First-principles data

Calculations on a vacuum-separated Hf0.5Zr0.5O2 (101) slab containing 8 cation planes and constructed from the non-centrosymmetric orthorhombic structure (space group Pca2_1) (polar axis c, Hf and Zr in alternate planes, with 4 H2O taken up on each face per 37 Å² cell) with r2SCAN+rVV10 (remark: not checked against measurements; it may have no barrier to the lower form; only metastable) yield a spacing between cation layers 7 and 8 (counted from the polarization's positive face) of 1.845 Å.

Calculations on a vacuum-separated ZrO2 (011) slab containing 12 cation planes and constructed from the non-centrosymmetric orthorhombic structure (space group Pca2_1) (polar axis c, 1×2 cell, with 1 × (O²⁻ added on the positive face and O²⁻ taken off on the negative face) per 76 Å² cell) with r2SCAN+rVV10 (remark: not checked against measurements) yield a spacing between cation layers 7 and 8 (counted from the polarization's positive face) of 1.784 Å, a spacing between cation layers 8 and 9 (counted from the polarization's positive face) of 1.808 Å, a spacing between cation layers 9 and 10 (counted from the polarization's positive face) of 1.770 Å, a spacing between cation layers 10 and 11 (counted from the polarization's positive face) of 1.884 Å and a spacing between cation layers 11 and 12 (counted from the polarization's positive face) of 1.619 Å.

With r2SCAN+rVV10, we obtain for a freestanding (100)-oriented tetragonal HfO2 (P42/nmc) thin film with a thickness of 8 cation layers (indexed on a 3.6 × 3.6 × 5.2 Å cell, with 1 H2O taken up on each face per 37 Å² cell) (remark: not checked against measurements; it may have no barrier to the lower form; sensitive to the arrangement of H; only metastable) a spacing between cation layers 7 and 8 (counted from the face with the higher vacuum level) of 1.447 Å.